C20H16 (space group P-1), at 1.5 GPa
functional: DFT (LDA)
electron effective mass: 3.73 electron masses

Cu4 Ge1 Hg2 S8 Si1 (space group Amm2)
functional: DFT-r2SCAN
electron effective mass: 0.13 electron masses